formula & symmetry & case & theory & result \\
\hline
ScRe2 & P63/mmc & - & PBE & density of states N(E) averaged over approximately E$_F$ ± 0.4 eV 0.707 states/eV per atom \\
rock-salt MgS & Fm-3m & +3% biaxial strain in the (001) plane, other dimensions held & BLYP+D3 & energy difference ΔE with respect to the unstrained lattice 17.25 meV/atom; mean in-plane normal stress in the tension-positive convention 4.694 GPa \\